r2SCAN gives NdCuSi (P6_3/mmc) a bulk resistivity at room temperature of 46.0 μΩ-cm.
PBEsol with spin–orbit coupling gives Pd5TlAs (P4/mmm) a bulk resistivity at room temperature of 13.0 μΩ-cm.